Calculated properties

* (100)-oriented AuRb₃I₂ surface (space group I4/mmm), d_slab = 7.6 Å: DFT-r2SCAN electron affinity 1.82 eV
* Pd5Au (space group P4/mmm): EAM (force field) volume 15.1 Å³ per atom
* GeSeTe (space group Pmm2), sheet, 3 layers: HSE06+D3(BJ) density of states within about 0.2 eV of the Fermi level 0.169 states/eV per atom
* BaSi₄O₉ (space group P6̄c2), Mn_Si center (6-fold site), site fraction 1/8: evGW0@r2SCAN computed widest gap near the Fermi level 6.271 eV, computed gap between filled and empty levels 6.271 eV
* NiB4 (space group R-3m): DFT-PBEsol elastic constant C33 587.0 GPa, elastic constant C44 214.6 GPa, Poisson's ratio (Hill average) 0.239, longitudinal speed of sound in a polycrystal 10.14 km/s, transverse speed of sound in a polycrystal 5.936 km/s, elastic Debye temperature 1015 K
* BiRhS (space group P2₁3): mBJ median energy of the optical transitions 2.282 eV
* molybdenum dinitride (MoN₂) (space group P6̄m2), (112̄0) facet, d_slab = 11.5 Å: DFT-r2SCAN mean distance to the nearest neighbour 1.596 Å, distance between the film's outermost nuclei 10.12 Å, shortest distance between two atoms 1.314 Å
* (110)-oriented ZnCa surface (space group Pm3̄m), d_slab = 20.4 Å: DFT-r2SCAN computed band gap 0.00 eV